DFT results

According to AM05, InGa2N3 (P3m1) has a calculated band gap of 0.34 eV. According to DFT-PBEsol, AlCl3 (Cmcm) has a calculated lowest direct bandgap of 3.034 eV. At the PET-OMAD-S+D3(BJ) (machine-learned potential) level, MgHg<sub>2</sub>SeTe<sub>2</sub> (P3m1) (+1.5% shear strain between [0001] and [11-20]) shows a ΔE vs. the undeformed cell of 0.197 meV per atom and a shearing stress (τ) of 0.137 GPa. At the PBE+U level, Hf<sub>2</sub>ZrTiO<sub>8</sub> (P-42m) shows a volume per atom of 11.1 Å^3/atom.